First-principles data

DFT-HSE06 run on antimony(III) telluride (Sb₂Te₃), 2D sheet, ε_biax = +1% in plane finished: theoretical bandgap energy = 0.92 eV
MACE-MPA-0 (machine-learned potential) run on rock-salt tin arsenide [Fm3̄m] finished: formation energy = -0.07 eV atom⁻¹